DFT results

PBE0-D4//rev-vdW-DF2 predicts that solid Zr(C7H7)(C5H5) (C7H7 has SMILES C1=CC=C[CH-]C=C1) (molecular crystal, space group Pnma, 4 formula units per primitive cell) (remark: the same calculation in rev-vdW-DF2 missed its lab check on differences between like compounds) has a vibrationless sublimation energy Δ_subE at 0 K of 91.6 kJ mol⁻¹, a solid-to-gas enthalpy change at 298 K of 85.6 kJ mol⁻¹ and a D4 dispersion contribution to the static sublimation energy of 89.6 kJ mol⁻¹.
transition-state theory on rev-vdW-DF2//r²SCAN+rVV10 gives the reaction O-H* + Ru(EtCp)2 → O-Ru(EtCp)* + EtCpH (Ru(EtCp)2 = bis(ethylcyclopentadienyl)ruthenium) at a full inhibitor layer of acetylacetone (enol) (bound by Hacac + OH* → C5H7O2* + H2O; 3.3 per nm²) on a-HfO2 with a surface OH coverage of 6.7 per nm² (1.19 nm² cell, gas at 10 Pa) (remark: not checked against measurements; a higher saddle may lie on the way; a surface atom is drawn up, over an unknown barrier; an unconfirmed saddle; crowded by its periodic images; one patch of a glass that a learned potential made; with estimated vibrations) a lg(r_net / s⁻¹) per site, competing pathways excluded, T = 150 °C of -43.5, a lg(r_net / s⁻¹) per site, competing pathways excluded, T = 250 °C of -35.5 and a lg(r_net / s⁻¹) per site, competing pathways excluded, T = 350 °C of -30.1.
rev-vdW-DF2 gives EtNH2 adsorbed on bare CoSi2(111), ending in a Si-Co-Si trilayer (coverage 0.91 per nm², intact) a shortest N(adsorbate)-Si(surface) bond length of 1.96 Å.
ωB97M-V//ωB97X-D3(BJ) predicts that the gas-phase ligand-exchange reaction IrF6 + BH3 → IrHF5 + BH2F (remark: not checked against measurements; DFT didn't confirm the whole path; strong spin-orbit coupling is left out) has a transition-state enthalpy at 298 K (relative to the separated reactants, quartet path, step 2 of 2) of -48.1 kJ/mol.
PBE0-D3(BJ)//ωB97X-D3(BJ) gives the gas-phase dissociation GaCl → Ga + Cl (remark: not checked against measurements) a bond dissociation energy (BDE) at 0 K of 4.73 eV.
transition-state theory on r²SCAN+rVV10 gives the reaction O-H* + Ru(EtCp)2 → O-Ru(EtCp)* + EtCpH (Ru(EtCp)2 = bis(ethylcyclopentadienyl)ruthenium) on W native oxide, modeled as a-WO3 with 4.1 OH/nm² (1.46 nm² cell, gas at 10 Pa) (remark: not checked against measurements; one patch of a glass that a learned potential made) an Arrhenius desorption energy E_des of the gaseous product, T = 250 °C of 1.21 eV, a log10 of the prefactor of desorption of the gaseous product in s⁻¹ at 250 °C of 19.6 and a log10(k_des/s⁻¹) of the gaseous product at 250 °C of 7.9.
PBE0-D3(BJ)//ωB97X-D3(BJ) predicts that gaseous ScI2 (name: scandium diiodide) (remark: not checked against measurements; not a one-electron transition, so may not be a spectrum's first strong band; probably a little low, as the bonds to iodine come out too short) has an E(neutral) − E(anion) with both at the neutral equilibrium geometry of 1.61 eV and a vertical detachment energy of the anion of 1.62 eV.
DFT-PBEsol predicts that Ba-substituted perovskite SrTiO3 (1 Ba on Sr sites per 4 formula units) ((001) film at +1% biaxial strain, space group Pmm2, pseudocubic axes a ≤ b) (remark: not checked against measurements; for one orientation of the dopants; the cell is polar, so this may be a frozen ferroelectric's response; its symmetry isn't settled; omits the quantum motion that keeps real SrTiO3 non-polar; includes local shifts around the defects) has an ionic contribution to the polarization based on formal charges of 21.7 μC cm⁻².
PBEsol on HSE06 geometries predicts that germanium at the silicon position (GeSi) in beta-Si3N4 (charge -1, spin 1/2, about Cs symmetry) (remark: this charge is never the stable one) has a combined contribution of all germanium atoms to the net spin magnetisation of 0.30 electrons, a combined contribution of all nitrogen atoms to the net spin magnetisation of 0.49 electrons and a combined contribution of all silicon atoms to the net spin magnetisation of 0.20 electrons.
optB86b-vdW on r²SCAN geometries predicts that Na migration by the vacancy mechanism in HfN (Fm-3m) (on Hf's site, paired with a vacancy of Hf) (remark: not checked against measurements) has an impurity–vacancy binding energy (positive if attractive) of 0.01 eV.
hybrid DFT (HSE06) predicts that an O vacancy with added 2 H near the interface of amorphous Al2O3 on amorphous InGaZn4O7 (0.7 Å into the amorphous Al2O3 from interface 1) (remark: one site in one model) has a net spin magnetic moment in charge state +1 of 1 μ_B and a highest Hirshfeld atomic spin density, on O, q = +1 of 0.73 μ_B.
DFT (r2SCAN) predicts that a Zn atom (bonded to 4 O; 3.84 Å from the defect) at interstitial H (charge -1; as H on metal; nearest metals Zn at 1.7 Å, In at 2.0 Å, Zn at 2.1 Å, Ga at 2.7 Å and Ga at 3.4 Å) in a-InGaZnO4 (cooling rate 270 K/ps) (remark: not checked against measurements; a learned potential made the glass; usually not the lowest form at this charge; without the cell's charged background, about 0.2 eV higher per unit of positive charge; with the core hole its sign may differ) has a Zn 1s binding energy shift in the initial-state approximation, relative to the Zn mean in the pristine film of 0.06 eV and an initial-state Zn 1s core-level shift (CLS) from the same atom's binding energy in the pristine structure of -0.03 eV.
PBE0-D3(BJ)//ωB97X-D3(BJ) predicts that gaseous WF2(OH)⁺ (singlet, cation of: difluoro(hydroxo)tungsten) (remark: a ground state's spin is unsure) has a singlet–triplet electronic energy gap (ET − ES) of -0.03 eV.
transition-state theory on optB88-vdW//r²SCAN+rVV10 gives the reaction Ru(dmbd)(CO)3 → C9H9O3Ru* + H* (by C-H scission; Ru(dmbd)(CO)3 = tricarbonyl(2,3-dimethylbutadiene)ruthenium) on wz-CoO(0001) with 5.7 bridging OH nm⁻², as a model of the native oxide on cobalt (1.40 nm² cell, gas at 10 Pa) (remark: r2SCAN+rVV10 missed its lab check on sticking probabilities; a by-product's leaving isn't counted; a lower path may exist; the product can fall back, so it assumes a further step that takes 1 s; this method nearly closes the oxide's gap; with estimated vibrations) a lg(r_net / s⁻¹) per site, competing pathways excluded, T = 150 °C of -13.1, a lg(r_net / s⁻¹) per site, competing pathways excluded, T = 250 °C of -13.5, a lg(r_net / s⁻¹) per site, competing pathways excluded, T = 350 °C of -13.7 and a lg(r_net / s⁻¹) per site, competing pathways excluded, T = 450 °C of -13.9.
rev-vdW-DF2 predicts that the Langmuir–Hinshelwood step acac(ad) + O(ad) → CH3C(O)CHC(CH2)O(ad) + OH(ad) on Ru(10-15) (acac: acetylacetonate) (remark: this method missed its lab check) has an activation energy relative to the separately adsorbed reactants of 1.38 eV.
ωB97M-V//r²SCAN+rVV10 predicts that clean anatase TiO2(101) with adsorbed HBr (coverage 0.86 per nm², intact) (remark: not checked against measurements; at best metastable, as a reacted form is lower in r2SCAN+rVV10) has an Ead (negative values indicate attraction to the surface) of -0.43 eV.